crystal  space group  case  theory  result
chromium carbodiimide (Cr2(CN2)3)  R-3c, No. 167  temperature: 300 K  r2SCAN  heat-carrier mean free path (median) 75 nm; median heat-carrier speed 3.7 km/s; median relaxation time of heat-carrying phonons 17 ps
BaCaP4O12  P21/c  at 300 K  r2SCAN  heat-carrier mean free path (median) 8.7 nm; median relaxation time of heat-carrying phonons 5.1 ps
CdSO4  Cmcm  at 300 K  r2SCAN  heat-carrier mean free path (median) 8.0 nm; median relaxation time of heat-carrying phonons 3.8 ps
Sc2MoO6  P4_2/mnm, No. 136  temperature: 300 K  r2SCAN  heat-carrier mean free path (median) 7.5 nm; median heat-carrier speed 4.1 km/s; median relaxation time of heat-carrying phonons 1.6 ps
Rb2BiMoO4(PO4)  Ibca, No. 73  temperature: 300 K  r2SCAN  heat-carrier mean free path (median) 2.1 nm; median relaxation time of heat-carrying phonons 1.7 ps
KBe2(BO3)F2  R-3c  at 300 K  r2SCAN  heat-carrier mean free path (median) 4.8 nm
sodium oxalate (Na2C2O4)  P2_1/c, No. 14  temperature: 300 K  r2SCAN  heat-carrier mean free path (median) 7.0 nm
BaP2O6  P21/c  at 300 K  r2SCAN  heat-carrier mean free path (median) 5.8 nm; median relaxation time of heat-carrying phonons 3.1 ps
CaAgVO4  Pnma, No. 62  temperature: 300 K  r2SCAN  heat-carrier mean free path (median) 3.6 nm; median relaxation time of heat-carrying phonons 2.0 ps